{"compound": "TiPtCuAl3", "space_group": "Amm2", "system": "(010) surface, 7.4 Å film", "method": "r²SCAN", "DOS near E_F (about ±0.2 eV) [states/eV per atom]": 0.566}
{"compound": "V2Sn3O8", "space_group": "C2, #5", "system": "two-dimensional crystal, number of layers: 1", "method": "rev-vdW-DF2", "calculated min. direct gap [eV]": 2.191}